First-principles data

Calculations on the (Mg_Al + Zn_Al) complex in wurtzite AlN (charge +1, spin 3/2, about C1 symmetry, nucleus: N with 3 Al at 1.91 Å and 1 Mg at 2.25 Å, with the most spin) with PBEsol on HSE06 geometries (remark: the ground state is unsure) yield an a_iso(¹⁴N) of 2.61 MHz, an axial part b of the ¹⁴N hyperfine interaction (A∥ = a_iso + 2b) of 5.44 MHz, a ¹⁴N nuclear quadrupole coupling constant of 2.52 MHz and a Voronoi spin population of the atom of 0.384 electrons.
Calculations on the Si_B defect in c-BN (charge 0, spin 1/2, about C3v symmetry, nucleus: N with 4 B at 1.55 to 1.57 Å, 3.94 Å from the atom with the most spin, mean of 3 alike) with DD-PBE0 on HSE06 geometries (remark: this charge is never the stable one; the cell is far too small for this state) yield an a_iso(¹⁴N) of 16.7 MHz, an axial part b of the ¹⁴N hyperfine interaction (A∥ = a_iso + 2b) of 0.01 MHz, a ¹⁴N nuclear quadrupole coupling constant of -0.16 MHz and a Voronoi spin population of the atom of 0.005 electrons.